First-principles data

Task: estimate the HSE06 result for ScTiCu4SiAl in No. 123.
Answer: theoretical band-gap energy 0.00 eV

Q: What does PBEsol give for Rh2Ni4In2BC in No. 139 (remark: doubtful: the cell is unstable against strain in DFT)?
A: The elastic stiffness c11 is 304.5 GPa, the elastic stiffness c12 is 184.0 GPa, the elastic stiffness c13 is 121.8 GPa, the elastic stiffness c33 is 404.7 GPa and the elastic stiffness c44 is -22.01 GPa.

Task: estimate the PET-OMAD-S (machine-learned potential) result for HfZr3Au2 in No. 99.
Answer: lowest zone-center optical phonon frequency (negative if imaginary) 55.47 1/cm

Q: What does HSE06 give for Cs2Sn2Br5I in No. 38?
A: The electron effective mass m* is 0.19 m0.

Q: What does LDA give for RbLi2PBr6 in No. 148?
A: The theoretical band-gap energy is 2.82 eV.

Q: What does PBEsol give for Mg2Cd2HgS5 in No. 44?
A: The cell volume per atom is 23.9 Å³ per atom.

Q: What does HISS give for BaSrPt in No. 107 (remark: doubtful)?
A: The average band velocity magnitude at EF is 3.681 10⁵ m/s.

Task: estimate the PBEsol result for AuInTe2 in No. 1 (remark: without LO-TO splitting).
Answer: highest phonon wavenumber at q = 0 (without LO–TO splitting) 182 1/cm

Q: What does revPBE0 give for LiIBr2 in P63/mmc (-2% uniaxial strain along [1-100])?
A: The theoretical band-gap energy is 2.46 eV.

Task: estimate the LDA result for FePtNi2 in No. 123.
Answer: density of electronic states g(E) within roughly 0.2 eV on either side of the Fermi level 1.054 states/eV per atom, average band velocity magnitude at EF 2.733 10⁵ m/s, spin polarization near the Fermi level -53.12 % and largest single-site spin moment (m_max) 2.828 Bohr magnetons

Task: estimate the HSE06 result for LiCuS in No. 216.
Answer: theoretical band-gap energy 2.28 eV
Measurements on LiCuS (phase not stated) find an optical gap of 2.0 eV (assuming indirect transition, sputtered film, optical transmission and reflection).

Task: estimate the LDA result for Sc2TiAl in No. 225.
Answer: net magnetization 0.61 Bohr magnetons per atom